an unsupported 6-cation-layer ZrO2 (-111) slab cleaved from the monoclinic P21/c phase (bare, doped with 1 Nb for Zr and 1 N for O per 44 Å² cell, dopants in the outermost cation layer) was studied in PBEsol on r2SCAN+rVV10 geometries (remark: not checked against measurements), where its solution energy (taking up monoclinic NbON and giving off monoclinic ZrO2) equals 0.111 eV per Nb and its change on doping in the vacuum-level step (face near the dopants minus far face) equals -0.13 eV.